crystal; symmetry; system; theory; remark; result
AlN(10-10), with one F on each top Al and one H on each top N; -; band of the antisymmetric Al-N stretch of NH bonded to three Al (7 modes per cell), 0.9 nm² cell; PBEsol; not checked against measurements; surface-normal component of the infrared intensity per cell 2.9 km/mol
amorphous In-Ga oxide (In:Ga = 1:5); -; "O atom (bonded to 3 Ga; 3.17 Å from the defect) at an O vacancy (charge 0; the missing O was bonded to 1 In and 2 Ga; nearest metals Ga at 1.3 Å, Ga at 1.4 Å, In at 2.6 Å, Ga at 3.3 Å and In at 3.7 Å)"; r2SCAN; "such values missed their lab check; a learned potential made the glass"; "nuclear quadrupole coupling constant C_Q of ¹⁷O 2.90 MHz; quadrupolar asymmetry 0.86"
amorphous In-Ga-Zn-O (In:Ga:Zn = 3:1:2); -; "O atom (bonded to 3 In and 1 Zn; 2.79 Å from the defect) at an O vacancy (charge 0; the missing O was bonded to 4 In; nearest metals In at 2.0 Å, In at 2.1 Å, In at 2.2 Å, In at 2.6 Å and Ga at 3.5 Å)"; HSE06 on r2SCAN geometries; "such values missed their lab check; a learned potential made the glass; includes a lasting rearrangement of the glass"; nuclear quadrupole coupling constant C_Q of ¹⁷O 3.36 MHz
amorphous oxide of In and Zn in the atomic ratio 1:5; -; "In atom (bonded to 5 O; to 6 O without the defect; 2.50 Å from the defect) at an O vacancy holding one H (charge +1; as H on metal; the missing O was bonded to 2 In and 1 Zn; nearest metals Zn at 2.0 Å, In at 2.1 Å, In at 2.5 Å, Zn at 2.8 Å and Zn at 3.2 Å)"; HSE06 on r2SCAN geometries; "such values missed their lab check, which had only other elements; a learned potential made the glass"; ¹¹⁵In quadrupolar coupling constant C_Q 222 MHz
reaction Ni(dmap)2* → Ni(dmap)* + dmap* on Ni/Si-terminated NiSi(111) precovered with 2.6 N(CH3)2 per nm²; -; 1.54 nm² cell, dmap: 1-dimethylamino-2-propoxide; r2SCAN+rVV10//rev-vdW-DF2; "the same calculation in rev-vdW-DF2 missed its lab check on clean surfaces' barriers; the layer rearranges into a higher form than its reference, and a lower one may exist"; activation energy (Ea) relative to the adsorbed reactant state 0.30 eV
magnesium-doped Hf0.75Zr0.25O2 in the polar Pca2_1 phase, Mg on 6.25% of cation sites with compensating V_O on 3.12% of O sites; -; stress-free, one quasi-random Hf23Zr7Mg2O62 cell, single domain, axis 1 the long one and 3 along the polarization as counted from fluorite; r2SCAN; not checked against measurements; "e33 -0.75 C m⁻²; e31 -1.04 C m⁻²; e32 -1.09 C m⁻²; e15 -0.07 C m⁻²; e24 0.63 C m⁻²"
MgO; Fm-3m; Ga on Mg's site next to N on O's site, in its lowest form at each charge; HSE06; "the supercell may bias an open shell's anisotropy; not checked against measurements"; "ΔE^f (q = +1, EF = Ev, hydrostatic, ΔV/V0 = -1.5%) 35 meV; ΔE^f (q = +1, EF = Ev, hydrostatic, ΔV/V0 = +1.5%) -33 meV; E_f(ε) − E_f(0) for charge state q = +1 with EF at the VBM, biaxial strain ε = -2% in the (001) plane, most favorable orientation 99 meV; E_f(ε) − E_f(0) for charge state q = +1 with EF at the VBM, biaxial strain ε = +2% in the (001) plane, most favorable orientation -62 meV; ΔE_form (-1% strain, uniaxial stress ∥ [110], q = +1, EF at VBM, most stable orientation) 20 meV; ΔE_form (+1% strain, uniaxial stress ∥ [110], q = +1, EF at VBM, most stable orientation) -9 meV"
aqueous conversion of [WF3(OH)3]²⁻ (octahedral, triplet) to [WOF3(OH)]²⁻ (square pyramidal, singlet); -; balanced by liquid water; PBE0-D3(BJ)/SMD//B3LYP-D4 with no outer waters; not checked against measurements; ΔG⦵ at 25 °C 62.0 kJ mol⁻¹
surface reaction Al(CH3)3F* + ZrF3* → Al(CH3)2F* + Zr(CH3)F3* on Al-terminated D0_23-ZrAl3(110); -; -; optB88-vdW//rev-vdW-DF2; this method puts whole depositions too far uphill; reaction energy at infinite separation of the adsorbed species -0.98 eV
amorphous oxide of In and Ga in the atomic ratio 1:1; -; Ga atom (bonded to 5 O at 1.84 to 2.00 Å), defect-free, quenched sample 5; LAK on r2SCAN geometries; "such values missed their lab check; a learned potential made the glass"; ⁷¹Ga quadrupole coupling C_Q (eQV_zz/h) 7.7 MHz
amorphous SiO2 after drying, with 1.4 free OH/nm² and exposed, strained Si centers; -; C atom (bonded to 3 H and Hf, and to Si of the surface) of intact adsorbed HfCp2Me2, coverage 0.69 per nm²; r2SCAN ΔSCF on r2SCAN+rVV10 geometries; "its lab check passed, but had no case like this; one small patch, and a learned potential made the glass; the surface is metastable, as it has a lower form; partly dissociated, with a bond stretched by over 18%; at best metastable, as a reacted form is lower"; C 1s binding energy (referenced to the vacuum level of the adsorbate-free surface, calibrated to one measured line) 291.02 eV
amorphous In-Ga-Zn-O (In:Ga:Zn = 5:1:3); -; "O atom (bonded to 4 In; 3.70 Å from the defect) at interstitial H (charge +1; as a hydroxyl; nearest metals Ga at 2.5 Å, In at 2.6 Å, In at 2.6 Å, In at 2.9 Å and In at 3.1 Å)"; LAK on r2SCAN geometries; "such values missed their lab check; a learned potential made the glass"; nuclear quadrupole coupling constant C_Q of ¹⁷O 1.49 MHz
amorphous oxide of Ga and Zn in the atomic ratio 2:1; -; O atom (bonded to 3 Ga at 1.86 to 1.95 Å), defect-free, quenched sample 8; r2SCAN with semicore states; "such values missed their lab check; a learned potential made the glass"; nuclear quadrupole coupling constant C_Q of ¹⁷O 7.01 MHz
hexagonal wurtzite ZnO(0001) slab between the N-terminated (111) surfaces of two TiN electrodes shorted together; -; 8 cation planes thick, rock-salt TiN strained to fit the film, single domain; RPBE on r2SCAN+rVV10 geometries; "not checked against measurements; an electrode reconstructed; an interface reacted; a band edge may be pinned at the Fermi level"; out-of-plane electric field in the film (negative when opposite to the polarization) -1.7 MV/cm
the gas-phase protolysis Mo(NH2)2F4 + NH3 → Mo(NH2)3F3 + HF; -; -; CCSD(T)//ωB97X-D3(BJ); the same calculation in ωB97M-V missed its lab check on transition metals' reaction enthalpies; 298 K reaction enthalpy 16.8 kJ mol⁻¹
rutile SnO2; P42/mnm, tetragonal; In atom occupying a Sn lattice site, net spin 2 μB at charge +1 and 1 μB at charge 0; HISS + one-dimensional multiphonon theory with HSE06 coupling; such values missed their lab check badly, and real capture can be far faster; direct MPE hole capture cross section at room temperature (initial charge 0) 4.9e-15 cm²
4H-SiC; -; complex of a Ti atom occupying a Si lattice site and a P atom occupying a C lattice site, 4H polytype, charge 0, spin 1/2, on the quasi-cubic site of C and the quasi-cubic site of Si, about Cs symmetry, nucleus: Si with 3 C at 1.86 to 1.87 Å and 1 P at 2.15 Å, 3.76 Å from the atom with the most spin, mean of 2 alike; HSE06; "not fully relaxed; the isotropic part lacks core polarization"; "²⁹Si Fermi contact term -20.7 MHz; axial spin-dipolar term b of the ²⁹Si A-tensor (A∥ = a_iso + 2b) -1.45 MHz"
Mo; Im-3m, cubic; periodically ordered alloy containing 1 Rh_Mo per 16 Mo lattice sites, neutral Mo15Rh cell of symmetry Pm-3m, in tension along [100], other stresses relaxed; PBEsol; "not checked against measurements; earlier instabilities weren't tested"; "ideal strength in tension (first peak of the true stress vs. strain curve) 23.5 GPa; critical engineering strain εc at peak tensile stress 11.2 %; ideal tensile strength change (σ_alloy − σ_host)/σ_host -22.1 %"
amorphous In-Ga-Zn-O (In:Ga:Zn = 3:2:1); -; "O atom (neighbours Ga at 1.87 Å (which has 3 O), In at 2.14 Å (5 O), In at 2.28 Å (6 O), In at 2.49 Å (5 O); 2.58 Å from the defect) at an O vacancy with one H 3.4 Å away (charge 0; as H on metal; the missing O was bonded to 2 In and 2 Ga; the metals nearest to the vacant site are Ga at 1.9 Å, In at 2.0 Å, Zn at 2.2 Å, Ga at 2.9 Å and Zn at 3.7 Å)"; LAK on r2SCAN geometries; "not checked against measurements; a learned potential made the glass; this form is never the stable one in HSE06"; "one-third of the trace of the ¹⁷O hyperfine tensor -76.0 MHz; principal ¹⁷O HFCC (smallest in magnitude) -53.0 MHz; intermediate-magnitude principal value of the ¹⁷O hyperfine tensor -53.0 MHz; ¹⁷O hyperfine tensor eigenvalue of greatest magnitude -122 MHz"
MnCl2(10-14) facet; -; reaction Mn* + 2 Cl* + HNMe2(g) → Mn vacancy + MnCl(NMe2)(g) + HCl(g) at a top Mn atom (originally bonded to 5 Cl), 1.58 nm² cell; ωB97M-V//r2SCAN+rVV10; r2SCAN+rVV10 missed its lab check on which materials etch; total reaction energy per atom removed 4.50 eV
bimolecular gas-phase abstraction step O + Hf(CH3O)4 → Hf(CH3O)3(HCHO) + OH; -; -; transition-state theory with Eckart tunneling on PW6B95-D3(BJ)//ωB97X-D3(BJ); "not checked against measurements; overstated, as the saddle lies below the reactants"; "log10 of the high-pressure-limit rate constant (cm³ molecule⁻¹ s⁻¹) at 100 °C -9.3; log10 of the high-pressure-limit rate constant (cm³ molecule⁻¹ s⁻¹) at 200 °C -9.3; log10 of the high-pressure-limit rate constant (cm³ molecule⁻¹ s⁻¹) at 300 °C -9.5; log10 of the high-pressure-limit rate constant (cm³ molecule⁻¹ s⁻¹) at 400 °C -9.6"
ZrO2(-111) (monoclinic, clean surface); -; recoil ejection of Zr from the surface, kick along the outward normal to the Zr atom, which has 6 Zr-O bonds to the surface and lies 0.90 Å below the highest atom, 1.33 nm² cell at 0 K; r2SCAN molecular dynamics; "not checked against measurements; may be off, as the trajectory didn't conserve energy well; the free atom's calculated spin isn't the real one's; it passes close to another atom; from the kinematics of one elastic head-on hit from behind, so not a sputtering threshold"; "binary-collision lower limit on the He ion energy needed for the threshold recoil 110 eV; binary-collision lower limit on the Ne ion energy needed for the threshold recoil 29.8 eV; binary-collision lower limit on the Ar ion energy needed for the threshold recoil 20.8 eV; binary-collision lower limit on the Kr ion energy needed for the threshold recoil 17.7 eV; binary-collision lower limit on the Xe ion energy needed for the threshold recoil 18.2 eV; knock-on threshold (incident electron energy) 495 keV"
the reaction Ru(acac)2* → Ru(acac)* + acac* on Al/Ru-terminated RuAl(110); -; acac: acetylacetonate; r2SCAN+rVV10//rev-vdW-DF2; "the same calculation in rev-vdW-DF2 missed its lab check; a much lower path may exist; DFT didn't follow the whole path; the slab's lower magnetic state isn't used"; activation energy (Ea) relative to the adsorbed reactant state 1.82 eV
alpha-Al2O3; R-3c; Ge on Al's site, net spin 1 μB at charge 0 and 0 μB at charge -1; HISS; "one charge is never the lowest (negative U); such values missed their lab check"; "photon energy of vertical emission on electron capture at charge 0, if radiative 1.58 eV; vertical photoionisation energy for electron release from charge state -1 5.34 eV; vertical emission energy for radiative hole capture at charge state -1 4.11 eV; Franck-Condon photoionization energy for hole release from charge 0 7.87 eV"